First-principles data

crystal	case	functional	remark	result
a-Si3N4 surface bearing 4.3 NH2 groups and 4.3 NH groups per nm²	reaction N-H* + HfCl4 → N-HfCl3* + HCl at a full inhibitor layer of butyltrihydroxysilane (bound by Si(nBu)(OH)3 + NH2* → SiC4H11O3* + NH3; 3.4 per nm²), less one molecule per cell,, slab cell with a surface area of 1.16 nm²	rev-vdW-DF2//r²SCAN+rVV10	not checked against measurements; its edge-sharing tetrahedra may be unusually reactive; one patch of a glass that a learned potential made; the reference layer relaxed to a lower form; the slab has a lower form	reaction energy from the separated reactants to the adsorbed products 0.19 eV
Cu(111) with an adatom	reaction Cu* + HCOOH(g) → Cu(HCOO)(g) + 0.5 H2(g) at the added Cu atom (originally bonded to 3 Cu), 1.37 nm² cell	r²SCAN+rVV10	not checked against measurements	ΔE_rxn per atom removed (overall reaction) 2.19 eV
the gas-phase dissociative electron attachment e⁻ + PdF3 → PdF2 + F⁻	-	ωB97M-V//ωB97X-D3(BJ)	not checked against measurements; a ground state's spin is unsure	thermochemical threshold at 0 K -1.58 eV
H2O(ads) → OH(ads) + H(ads) on Al-terminated RuAl(100)	-	RPBE//rev-vdW-DF2	-	reaction barrier measured from the adsorbed reactant 0.46 eV; transition-state level on the energy profile, with the gas-phase reactant as zero 0.17 eV
amorphous InGaZnO4	In atom (neighbours O at 2.05, 2.07, 2.14, 2.15 and 2.27 Å; nearest metal Ga at 3.04 Å; 5.32 Å from the defect) at an O vacancy (charge +1; the missing O was bonded to 2 In and 1 Ga; nearest metals In at 1.9 Å, In at 2.0 Å, Ga at 2.6 Å, Ga at 2.7 Å and In at 3.5 Å)	r2SCAN	not checked against measurements; a learned potential made the glass; this method's Ga and In couplings were 30 to 70% too small in two measured radicals; the isotropic part lacks core polarization	¹¹⁵In isotropic hyperfine coupling constant 105 MHz; smallest-magnitude principal value of the ¹¹⁵In hyperfine tensor 101 MHz; principal ¹¹⁵In hyperfine coupling constant of intermediate magnitude 101 MHz; A_max(¹¹⁵In) (hyperfine principal value of largest magnitude) 113 MHz
bare W(110)	reaction AlMe3 → C3H8Al* + H* (by C-H scission; AlMe3 = trimethylaluminium), 1.13 nm² cell	r²SCAN+rVV10	-	Bader charge of the reacting W atom at the transition state 0.12 e; Bader charge of the reacting C atom at the transition state -0.91 e; Bader charge of the reacting H atom at the transition state -0.27 e
In–Sb bond cleavage in InCl2(H2O)-SbH2 (a cluster model of InSb) by HF in aqueous solution	3 additional explicit H₂O, etchant at 1 mol L⁻¹, path starting with binding of the new group at the metal center	B3LYP-D4/C-PCM	this method missed its lab check; the metal has fewer neighbors than in many solids, so may react far more easily than its film; the metal may hold too few waters; ωB97M-V's barriers on metals are below measured ones	ΔG(lower → upper point) at T = 25 °C using the barrier-determining pair from ωB97M-V 96.4 kJ mol⁻¹
gas-phase dissociative electron attachment e⁻ + Sn(O)Me → SnO⁻ + CH3	-	CCSD(T)//ωB97X-D3(BJ)	not checked against measurements	thermochemical threshold at 0 K -0.22 eV
(100) slab in vacuum with 3 cation layers cleaved from bulk θ-Al2O3 (space group C2/m)	Miller indices referred to a 11.8 × 2.9 × 5.6 Å cell, clean surface	r²SCAN+rVV10	not checked against measurements	magnitude of the lateral cation–anion polar displacement at the film's mid-thickness 0.023 angstrom; size of the out-of-plane polar shift between the cation and anion sublattices in the middle of the film 0.009 angstrom
free pair of neutral silicon and bromine atoms	spin-polarized (unrestricted), lowest state found	scalar-relativistic r²SCAN	-	net number of unpaired electrons at 0.2 Å 1; net number of unpaired electrons at 0.25 Å 5; net number of unpaired electrons at 0.3 Å 5; net number of unpaired electrons at 0.35 Å 3; net number of unpaired electrons at 0.4 Å 3; net number of unpaired electrons at 0.45 Å 3
adlayer of acac on Ni-terminated δ-Ni2Si(100) (axes b < a < c)	1.57 nm² cell, acac: acetylacetonate	rev-vdW-DF2	-	Φ at 3.2 adsorbates per nm² 2.93 eV; q_Bader per adsorbate (average, 3.2 nm⁻²) -0.86 e; Φ at 3.8 adsorbates per nm² 2.94 eV; q_Bader per adsorbate (average, 3.8 nm⁻²) -0.81 e; Φ at 4.5 adsorbates per nm² 3.81 eV; q_Bader per adsorbate (average, 4.5 nm⁻²) -0.77 e
the reaction Ru(cymene)(chd)* → Ru(cyclo[C(C(CH3)2)CHCHC(CH3)CHCH])(chd)* + H* on Ru(0001) precovered with 5.7 NH per nm²	1.59 nm² cell, chd: 1,3-cyclohexadiene, cymene: p-cymene	r²SCAN+rVV10//rev-vdW-DF2	the same calculation in rev-vdW-DF2 missed its lab check on clean surfaces' barriers; the barrier may be too high, as the path starts above the reactants' lowest state; any barrier to entering the layer is left out	transition-state level on the energy profile, with the gas-phase reactant as zero -0.77 eV